Li2MgCdN2 in R3m; DFT-PBEsol; electron effective mass m*: 0.11 m_e
In3AlP3As in Amm2, +2.4% biaxial strain in the (010) plane; SCAN+rVV10; volume: 25.5 Å3/atom